Hf3TiS8 [#10], neutral point defect Vac(S) (site 1 of 4), 24 atoms per supercell by PBE+D3(BJ) (remark: doubtful: the moment doesn't fit the electron count, so bands are partly filled on this k-mesh) → net spin moment of the cell 1.776 μB, largest spin moment on one atom 0.546 μB
CrF2 [#14], point defect O(F), biaxial ε_∥ = -1.2% on (100), 4.17% O by GGA-PBEsol → net spin moment of the cell 47 μB, largest spin moment on one atom 3.028 μB
perovskite KNiF3, point defect Au(Ni), substituted fraction x = 1/6 by GGA-PBEsol → net spin moment of the cell 1.001 μB, largest spin moment on one atom 1.494 μB
TiSi3O8 [P2/m], neutral Ti vacancy, 48-atom cell by GGA-PBEsol (remark: doubtful: the moment doesn't fit the electron count, so bands are partly filled on this k-mesh) → net spin moment of the cell 2.381 μB, largest spin moment on one atom 0.291 μB
MgZnO2 [#115], point defect Cu(Zn), substituted fraction x = 1/8 by r²SCAN → net spin moment of the cell 1 μB, largest spin moment on one atom 0.627 μB
BaSrTi2O6 [R3m], Fe substituting for Ti (site 2 of 2), 1 in 8 by PBE+U → net spin moment of the cell 4 μB, largest spin moment on one atom 3.418 μB
Al3AsSb2 [#156], neutral point defect Vac(Al) (site 4 of 6), 36 atoms per supercell by GGA-PBE (remark: doubtful) → net spin moment of the cell 0.000 μB, largest spin moment on one atom 0.000 μB
CdZn2S2Se [#156], point defect In(Zn) (next to 3 S and 1 Se), substituted fraction x = 1/8 by GGA-PBEsol (remark: doubtful) → net spin moment of the cell 0.108 μB, largest spin moment on one atom 0.028 μB